| Formula | Symmetry | Case | Functional | Remark | Sole stable charge state [e] |
|---|---|---|---|---|---|
| Pb2ZrTiO6 | R3m | Ge on Ti's site | r2SCAN with HSE06 band edges | a further charge may be stable | 0.00 |
| cubic ordered AlSb0.125As0.875 | F-43m, No. 216 | N incorporated on the Sb sublattice (NSb), ordered alloy | r2SCAN with HSE06 band edges | - | 0.00 |
| cubic ordered Mg0.125Zn0.875Se | F-43m, No. 216 | Cd incorporated on the Zn sublattice (CdZn), ordered alloy, Wyckoff position 4b, coordinated by 4 Se at an average distance of 2.47 Å | DD-RSH-CAM | - | 0.00 |
| InAlP2 | P-4m2 | La on In's site | DD-RSH-CAM | - | 0.00 |